Calculated properties

[DFT (PBEsol)] Cd5S4Se in R3m, -1.6% biaxial strain in the (10-10) plane: volume = 25.1 Å³/atom